Calculations on CuRuTeO₆ [C2/c, monoclinic] with r2SCAN+U yield a formation enthalpy of -1.04 eV per atom.
With DFT-r2SCAN, we obtain for NbPdPt [Imm2, orthorhombic] a formation enthalpy of -0.63 eV per atom.
Calculations on Pd₂PtAu₂ [R3̄m, rhombohedral] with DFT-r2SCAN yield a formation enthalpy of -0.03 eV per atom.
With DFT-r2SCAN, we obtain for NpPtGa₅ [P4/mmm, tetragonal] a formation enthalpy of -0.57 eV per atom.
With DFT-r2SCAN, we obtain for ErNiB₄ [I4/mmm, tetragonal] a formation enthalpy of -0.64 eV per atom.
Calculations on Au₂Ga [P2₁/m, monoclinic] with DFT-r2SCAN yield a formation enthalpy of -0.15 eV per atom.
With DFT-r2SCAN, we obtain for La₂Zn₅Ge [Cmcm, orthorhombic] a formation enthalpy of -0.54 eV per atom.
Calculations on Na2Ca3PuO6 [C2/m] with r2SCAN+U yield a formation enthalpy of -2.96 eV per atom.
Calculations on Heusler Ru₂TaAl [Fm3̄m, cubic] with DFT-r2SCAN yield a formation enthalpy of -0.83 eV per atom.
Calculations on Ni₂MoGa [P4/mmm, tetragonal] with DFT-r2SCAN yield a formation enthalpy of -0.17 eV per atom.
With DFT-r2SCAN, we obtain for SnIrO₄ [Cmmm, orthorhombic] a formation enthalpy of -1.31 eV per atom.
Calculations on TiRuPtGa [I4̄m2, tetragonal] with DFT-r2SCAN yield a formation enthalpy of -0.82 eV per atom.
Calculations on Y₅Zn₂In [I4/mcm, tetragonal] with DFT-r2SCAN yield a formation enthalpy of -0.37 eV per atom.
With DFT-r2SCAN, we obtain for Li₂Ga₂GeS₆ [Fdd2, orthorhombic] a formation enthalpy of -0.94 eV per atom.
With r2SCAN+U, we obtain for LaNiO3 [P4/mbm] a formation enthalpy of -2.46 eV per atom.
With r2SCAN+rVV10, we obtain for (N₂H₅)(BF₄) [C2/c, monoclinic] a formation enthalpy of -1.53 eV per atom.
Calculations on K₂NiTeO₆ [R3, rhombohedral] with r2SCAN+U yield a formation enthalpy of -1.35 eV per atom.
With r2SCAN+rVV10, we obtain for ReOCl₄ [P2₁/c, monoclinic] a formation enthalpy of -1.07 eV per atom.
With DFT-r2SCAN, we obtain for Rh₂AgZn₃ [P4/mmm, tetragonal] a formation enthalpy of -0.35 eV per atom.
Calculations on Sc2Fe3Al [P63/mmc] with DFT-r2SCAN yield a formation enthalpy of -0.26 eV per atom.
Calculations on Cs₂NaAu₃F₁₂ [R3̄, rhombohedral] with DFT-r2SCAN yield a formation enthalpy of -1.95 eV per atom.
With DFT-r2SCAN, we obtain for Sr2MgAl7 [P-4m2] a formation enthalpy of -0.25 eV per atom.
Calculations on Pr₃Rh₄Pb₁₃ [Pm3̄n, cubic] with DFT-r2SCAN yield a formation enthalpy of -0.40 eV per atom.
Calculations on Ti₃VTe₈ [R3̄m, rhombohedral] with r2SCAN+rVV10 yield a formation enthalpy of -0.72 eV per atom.